r2SCAN meta-GGA gives SnAuTi4C2 (No. 187) a near-Fermi-level density of states (DOS, window half-width ≈ 0.2 eV) of 0.616 states/eV per atom.

r2SCAN+rVV10 gives 1T-VTe2 (P-3m1) (-4.5% biaxial strain in the (0001) plane, other dimensions held) a near-Fermi-level density of states (DOS, window half-width ≈ 0.2 eV) of 0.633 states/eV per atom, an avg. Fermi velocity vF of 2.549 10⁵ m/s, a spin polarization around the Fermi energy of 67.91 % and a maximum atom-resolved spin moment of 1.461 μ_B.

HISS gives TiSi (No. 194) a near-Fermi-level density of states (DOS, window half-width ≈ 0.2 eV) of 0.378 states/eV per atom and an avg. Fermi velocity vF of 7.226 10⁵ m/s.

HSE12s predicts that ordered Hf1.5Zr0.5Sn (No. 115) has a near-Fermi-level density of states (DOS, window half-width ≈ 0.2 eV) of 0.590 states/eV per atom.

DFT-LDA gives LiPd7 (No. 225) a near-Fermi-level density of states (DOS, window half-width ≈ 0.2 eV) of 1.441 states/eV per atom.

optB86b-vdW gives MoTaNb2 (No. 225) a near-Fermi-level density of states (DOS, window half-width ≈ 0.2 eV) of 1.092 states/eV per atom and an avg. Fermi velocity vF of 5.852 10⁵ m/s.

r2SCAN meta-GGA gives Y3SbBi2 (No. 164) a near-Fermi-level density of states (DOS, window half-width ≈ 0.2 eV) of 0.116 states/eV per atom.

DFT (PBEsol) gives Ga2ZnAu3 (No. 123) a near-Fermi-level density of states (DOS, window half-width ≈ 0.2 eV) of 0.267 states/eV per atom, a ħω_p (directional average) of 7.289 eV, an intraband plasma frequency ωp (E ∥ ab) of 7.612 eV, a Drude plasma frequency for light polarized along c of 6.597 eV, a direction-averaged ρλ of 10.77 10⁻¹⁶ Ω m² and a basal-plane resistivity scaling figure of merit (ρ0λ) of 10.15 10⁻¹⁶ Ω m².

rev-vdW-DF2 predicts that Zr2S2SeTe (P3m1) has a near-Fermi-level density of states (DOS, window half-width ≈ 0.2 eV) of 0.279 states/eV per atom.

rev-vdW-DF2 gives SnV2 (No. 139) (+2% biaxial strain parallel to (100)) a near-Fermi-level density of states (DOS, window half-width ≈ 0.2 eV) of 0.659 states/eV per atom, an avg. Fermi velocity vF of 3.281 10⁵ m/s, an energy difference ΔE with respect to the unstrained lattice of 8.662 meV per atom and a half-trace of the in-plane stress tensor (compression negative) of 4.480 GPa.

r2SCAN+rVV10 gives FeMgO2 (No. 123) (remark: doubtful: the run may have ended in a false, metastable or unconverged electronic or spin state) a near-Fermi-level density of states (DOS, window half-width ≈ 0.2 eV) of 0.538 states/eV per atom, an avg. Fermi velocity vF of 2.277 10⁵ m/s, a spin polarization around the Fermi energy of -100 % and a maximum atom-resolved spin moment of 3.661 μ_B.

r2SCAN meta-GGA gives AlZn2LiLa (No. 44) (in the unit cell of LaPdZn2Al) a near-Fermi-level density of states (DOS, window half-width ≈ 0.2 eV) of 0.799 states/eV per atom, a ħω_p (directional average) of 4.708 eV and a direction-averaged ρλ of 11.21 10⁻¹⁶ Ω m².

SCAN predicts that cubic perovskite BaNbO3 (Pm-3m) has a near-Fermi-level density of states (DOS, window half-width ≈ 0.2 eV) of 0.254 states/eV per atom.

DFT (PBEsol) predicts that FeMnNb4Ta4 (No. 65) has a near-Fermi-level density of states (DOS, window half-width ≈ 0.2 eV) of 0.776 states/eV per atom.

AM05 gives AlCuNiTi (No. 216) a near-Fermi-level density of states (DOS, window half-width ≈ 0.2 eV) of 0.503 states/eV per atom and an avg. Fermi velocity vF of 3.104 10⁵ m/s.

optB88-vdW gives RuCu5 (R32) a near-Fermi-level density of states (DOS, window half-width ≈ 0.2 eV) of 0.785 states/eV per atom.